monoclinic HfO2, Hf-site Zr complexed with an O monovacancy (Zr_{Hf}–V_{O}), on the O site with 4 Hf neighbours at a mean 2.20 Å, net spin 1 μB at charge -1 and 0 μB at charge -2 by HISS (remark: the spin is unsure) => ΔQ in the one-dimensional configuration coordinate diagram (-1/-2) 2.09 amu^½ Å, largest shift in atomic position between the relaxed -1 and -2 charge states 0.10 Å